an Au$_{3}$CuIn(001) slab (Pmmn) (film 15.6 angstroms in thickness) was studied in r2SCAN, where its specific surface energy equals 0.82 J m-2.
The (0001) surface of PtCu3 (P63/mmc) (4.2 Å film) was studied in HSE06 (remark: doubtful: it includes the strain energy of another functional's geometry), where its specific surface energy equals 1.42 J m-2.